## BaSrTi2O6 (P4/mmm, No. 123), -2.4% uniaxial strain along [110]
rigid-ion Morse (force field) results
volume: 12 Å³ per atom

## Ba2SnTiO6 (Pmm2, No. 25)
LDA results
volume: 13 Å³ per atom

## Pb2SSe (P-1)
r2SCAN results
volume: 28 Å³ per atom

## MgZnNBr (R3m, No. 160), at 1.5 GPa
r2SCAN+D3(BJ) results
volume: 14 Å³ per atom